Q: What does r2SCAN+rVV10//rev-vdW-DF2 give for the bond scission of adsorbed AlH₃Cl that gives AlH₃* and Cl* on ruthenium (0001) (remark: this method puts whole depositions too far uphill)?
A: The reaction energy with each species adsorbed separately is 0.38 eV.